DFT results

C14 Mn2Sc | DFT-PBEsol | volumetric mass density: 6.426 g/cm^3 | average nearest-neighbor distance ⟨d_NN⟩: 2.526 Å | lattice constant a: 4.827 Å | length of lattice vector c: 7.932 Å | average of the 16 shortest interatomic distances from the Sc site: 2.864 Å [experiment: a = 5.03, c = 8.19 Å (MgZn2 type (C14))]
CsCl-type AlPd, (110) biaxial strain, ε = -1% | DFT-PBE | volumetric mass density: 7.692 g/cm^3 | average nearest-neighbor distance ⟨d_NN⟩: 2.638 Å | smallest first-neighbour distance of aluminum: 2.638 Å | largest Al–ligand distance in the first coordination shell: 2.672 Å | out-of-plane strain ε_⊥ for the (110) orientation: 0.909 % [experiment: unstrained AlPd (cubic, Pm-3m): density = 7.812 g/cm³ (phase stable above 1128 K, X-ray)]
gamma′-Ni3Al (Pm-3m) | DFT-PBEsol | volumetric mass density: 7.739 g/cm^3 | average nearest-neighbor distance ⟨d_NN⟩: 2.488 Å | lattice constant a: 3.519 Å | average of the 12 shortest interatomic distances from the Al site: 2.488 Å [experiment: density = 7.5 g/cm³, a = 3.567 Å (L12, polycrystal, X-ray diffraction)]
B2NP (P3m1) | DFT-PBE | volumetric mass density: 3.124 g/cm^3 | average nearest-neighbor distance ⟨d_NN⟩: 1.700 Å | lattice constant a: 2.897 Å | length of lattice vector c: 4.871 Å | d_avg (B site to first-shell neighbours): 1.709 Å
SnZrS4 (P-4m2) | DFT-PBE | volumetric mass density: 4.239 g/cm^3 | average nearest-neighbor distance ⟨d_NN⟩: 2.529 Å | lattice constant a: 4.395 Å | length of lattice vector c: 6.859 Å | average of the 4 shortest interatomic distances from the Zr site: 2.494 Å
Mn2FeTe3 (R-3c) | DFT-PBEsol | volumetric mass density: 7.998 g/cm^3
InY4N5 (Immm) | DFT-PBEsol | volumetric mass density: 6.416 g/cm^3 | average nearest-neighbor distance ⟨d_NN⟩: 2.394 Å | lattice constant a: 3.417 Å | lattice parameter b: 4.839 Å | length of lattice vector c: 16.92 Å | average of the 6 shortest interatomic distances from the Y site: 2.410 Å
MoCrO6 (P42_12) | DFT-PBEsol | volumetric mass density: 3.748 g/cm^3 | average nearest-neighbor distance ⟨d_NN⟩: 1.733 Å | lattice constant a: 4.952 Å | length of lattice vector c: 8.814 Å | average of the 5 shortest interatomic distances from the Cr site: 1.749 Å
NbHfLaKO6 (F-43m), pressure: 2.5 GPa | DFT-PBEsol | volumetric mass density: 6.905 g/cm^3 | average nearest-neighbor distance ⟨d_NN⟩: 2.163 Å
Sc4Y3N7 (R-3m), R-3m ordering, 29% unlike pairs | DFT-PBE | volumetric mass density: 5.011 g/cm^3 | average nearest-neighbor distance ⟨d_NN⟩: 2.332 Å | lattice constant a: 3.317 Å | length of lattice vector c: 56.82 Å
MoNbS2Se2 (P3m1) | PBE+D3(BJ) | volumetric mass density: 5.952 g/cm^3 | average nearest-neighbor distance ⟨d_NN⟩: 2.475 Å | lattice constant a: 3.287 Å | length of lattice vector c: 12.26 Å | average of the 6 shortest interatomic distances from the Nb site: 2.515 Å
Al3P2Sb (P3m1) | DFT-PBEsol | volumetric mass density: 3.163 g/cm^3 | average nearest-neighbor distance ⟨d_NN⟩: 2.414 Å | lattice constant a: 4.022 Å | length of lattice vector c: 9.917 Å | average of the 4 shortest interatomic distances from the Al site: 2.473 Å